First-principles data

We ran GGA-PBE on Mg2Zn3CdO6 in Cm (remark: doubtful: it includes the strain energy of another functional's geometry) and found that its mixing energy relative to MgZn2O3 and MgCd2O3 in the Cm structure is 12.66 meV atom⁻¹.